crystal & space group & functional & elastic constant C44 [GPa] & Poisson's ratio (Hill average) & longitudinal speed of sound in a polycrystal [km/s] & transverse speed of sound in a polycrystal [km/s] & elastic Debye temperature [K] \\
\hline
Mg5InAl & P4/mmm, No. 123 & PBEsol & 23.88 & 0.302 & 4.882 & 2.601 & 303.9 \\
CaPtWO6 & P312, No. 149 & PET-OMat-S (machine-learned potential) & 40.49 & 0.307 & 4.695 & 2.478 & 346.0 \\
SrBaCu2As2 & P-3m1 & PET-OMat-S (machine-learned potential) & 32.22 & 0.219 & 4.248 & 2.547 & 290.1 \\
Pt3In2Cu & P-3m1, No. 164 & PET-OMAD-S (machine-learned potential) & 59.77 & 0.394 & 3.763 & 1.574 & 208.9 \\